{"compound": "La3BiO7", "space_group": "Cmcm, orthorhombic", "method": "r²SCAN", "O2 release energy [eV per molecule]": 2.23, "first-step weight loss due to O2 release [%]": 2.2}